rhombohedral tantalum arsenide (TaAs) [R3m] by HSEsol → V/N 17.0 Å^3/atom